Calculated properties

| Compound | Space group | System | Method | Largest shift of a host atom [Å] |
|---|---|---|---|---|
| ordered Ga0.5Al0.5N | P3m1, No. 156 | H_i×, cell size N_atoms = 36 | PBEsol | 0.454 |
| ordered Ge0.75Si0.25 | P3m1, No. 156 | Cu_i×, cell size N_atoms = 36 | PBE | 0.032 |
| ordered CdS0.75Se0.25 | P3m1, No. 156 | S_i×, cell size N_atoms = 32 | PBE | 1.161 |
| rhombohedral antimony | - | N_i×, cell size N_atoms = 32 | PBE | 0.598 |
| Sr-Mg compound SrMg2 | P63/mmc, No. 194 | O_i×, cell size N_atoms = 36 | LDA | 0.138 |
| lithium yttrium sulfide LiYS2 | R-3m, No. 166 | Cu_i×, cell size N_atoms = 28 | PBEsol | 0.358 |
| O8PbSi3 | C2, No. 5 | F_i×, cell size N_atoms = 24 | PBEsol | 0.868 |
| AlBN2 | P3m1, No. 156 | H_i×, (0001)-oriented, in-plane biaxial strain of -1%, supercell size 36 atoms | PBEsol | 0.503 |
| gold (Au) | Im-3m, No. 229 | H_i×, cell size N_atoms = 32 | PBE | 0.079 |
| yttrium scandium nitride YSc5N6 | C2/m, No. 12 | N_i×, cell size N_atoms = 24 | PBE | 0.606 |
| O7ScSi2Y | C2, No. 5 | V_O× (site 2 of 4), cell size N_atoms = 33 | r2SCAN | 0.193 |
| ordered Hf0.25Zr0.5Ti0.25O2 | P-42m, No. 111 | Ti_i×, cell size N_atoms = 24 | PBEsol | 0.118 |